Formula & Symmetry & Theory & Remark & Result \\
\hline
Pt3In7 & Im-3m & GGA-PBEsol & - & E$_{form}$ -0.4 eV per atom \\
Ba$_4$BiS$_2$ & Cmcm & r2SCAN+rVV10 & the magnetic order is undecided & maximum magnetic moment on an individual atom 0.09 μ_B; magnetization 0.04 T; abs(P(E$_F$)) 57 % \\
La3Ni4Ga2 & C2/m & r2SCAN+rVV10 & - & Wulff shape elongation 1.16; equilibrium morphology flatness 1.04; surface area fraction of the dominant form on the equilibrium crystal shape 21 %; weighted surface energy of the Wulff shape 1.253 J/m^2; 5 nm particle formation energy -0.288 eV per atom; sphericity (Wulff construction) 0.94 \\
Be$_2$Ge$_2$AsP$_3$(3 0 $\bar{1}$) slab & C2 & the study of adsorption in HSE06 (starting from r2SCAN's structures) & - & DFT-HSE06 adsorption energy of atomic oxygen -0.17 eV \\
YCo(CN)$_6$ & P6$_3$/mmc & r²SCAN & - & shear modulus G 16 GPa; E-modulus 43 GPa \\
Cd$_5$Se$_4$S & R3m & r2SCAN+rVV10 & - & net magnetic moment μ 0.0 μB per atom \\
K$_8$Li$_8$Pb$_7$RhF$_{48}$ & C2 & PBE0 & - & theoretical density 3.94 g/cm³; ΔE vs. competing phases 1 meV atom⁻¹ \\
α-Cu$_3$V$_2$O$_8$ & - & r2SCAN+U & - & E$_{form}$ -1.6 eV per atom \\